First-principles data

CaPt₃PdB [P6/mmm, no. 191], point defect In_{Pd}, 1 of 6 replaced
functional: r2SCAN+SOC
remark: doubtful
substitution energy: -1.17 eV

Mn2Ga2Ge [P-3m1], (10-10) surface, 3.5 Å film
functional: hybrid DFT (HSE06)
WF: 4.25 eV

In₄P₃As(112̄0) slab [P3m1, no. 156], 6.3 Å slab
functional: PET-MAD-S 1.6 (machine-learned potential)
surface energy γ: 0.66 J m-2

Pu₂TaRh₉(0001) slab [P3̄m1, no. 164], 6.8 Å slab
functional: mBEEF
remark: doubtful: it includes the strain energy of another functional's geometry
surface energy γ: 1.79 J m-2

Mo₃ReS₆Te₂ [Pmm2, no. 25]
functional: r2SCAN+D3(BJ)
formation energy from the elements: -0.73 eV atom⁻¹

NiCu₃ [I4/mmm, no. 139]
functional: DFT (PBEsol)
density of states within about 0.4 eV of the Fermi energy: 0.608 states/eV per atom

Cs₂MnSnTe₄ [P1̄, no. 2], point defect Bi_{Mn}, 1 of 4 replaced
functional: r2SCAN+rVV10
total spin moment per cell: 14 Bohr magnetons
largest local magnetic moment (spin contribution): 4.522 Bohr magnetons

Nb3S4 [P63/m]
functional: rSCAN
density of states within about 0.4 eV of the Fermi energy: 0.424 states/eV per atom

PtAl₃InGa [I2₁2₁2₁, no. 24]
functional: MACE-MPA-0 (machine-learned potential)
transverse acoustic velocity v_T in polycrystalline form: 2.143 km s⁻¹
θ_D from the mean sound velocity: 266.4 K

MnCoNiSe₃ [P2₁/m, no. 11], freestanding sheet, 1-layer slab
functional: rVV10
remark: doubtful
formation energy from the elements: -0.17 eV atom⁻¹

MoCo₃Si₃Ge [P1, no. 1]
functional: DFT (PBEsol)
formation energy from the elements: -0.42 eV atom⁻¹

ScHf₂Rh₄Zn [R3̄m, no. 166], point defect Al_{Zn}, 1 of 4 replaced
functional: optPBE-vdW
density of states within about 0.4 eV of the Fermi energy: 0.614 states/eV per atom

ScZrRuGa [P4mm, no. 99]
functional: DFT (PBEsol)
bulk modulus: 130 GPa

CaCu₆Sb₄ [P3, no. 143], point defect Ca_{Sb}⁰ (9-fold site), 33 atoms per supercell
functional: r2SCAN+SOC
density of states within about 0.4 eV of the Fermi energy: 0.345 states/eV per atom

SrMg₉Y₂ [R3̄m, no. 166], point defect V_{Y}⁰, pure-element reservoirs, 48-atom supercell
functional: r2SCAN+SOC
remark: doubtful: it includes the strain energy of another functional's geometry
E_form: 2.10 eV

W₂SeTe₃ [Pm, no. 6], freestanding sheet, 1-layer slab
functional: rVV10
remark: doubtful
WF: 4.47 eV

Rh₂Zn₄GeSi [P6̄m2, no. 187], point defect Au_{Rh} (next to 3 Ge and 8 Zn), 1 of 8 replaced
functional: r2SCAN+SOC
density of states within about 0.4 eV of the Fermi energy: 0.166 states/eV per atom

InGaAl₂P₄(100) slab [I4̄2m, no. 121], 11.1 Å slab
functional: DFT (r2SCAN)
surface energy γ: 1.24 J m-2

silver antimony sulfide(010) slab [P2/c, no. 13], 11.4 Å slab
functional: DFT (r2SCAN)
E_vac − E_VBM: 4.65 eV

Hf2Pt9Bi [P4/mmm], neutral Pt vacancy (site 1 of 4), 24-atom cell
functional: r2SCAN+SOC
density of states within about 0.4 eV of the Fermi energy: 0.420 states/eV per atom

CaLaAuZn [F4̄3m, no. 216], point defect Ag_{Au}, 1 of 8 replaced
functional: DFT (r2SCAN)
density of states within about 0.4 eV of the Fermi energy: 0.653 states/eV per atom

Bi₂Sb₂Se₃Te₃ [C2/m, no. 12], point defect Te_{Bi}⁰, pure-element reservoirs, 30-atom supercell
functional: r2SCAN+rVV10
remark: doubtful: it includes the strain energy of another functional's geometry
E_form: 1.68 eV

Ca₂Mg₂₅Sc₁₈Ru₉ [Cm, no. 8], dopants on nearby sites
functional: hybrid DFT (HSE06)
remark: doubtful: it includes the strain energy of another functional's geometry
E(pair) − E(isolated defects): 0.332 eV

Ga₅AlN₅P [Cm, no. 8]
functional: DFT (r2SCAN)
lattice parameter a: 12.14 angstrom
b-axis length: 3.277 angstrom
lattice parameter c: 7.803 angstrom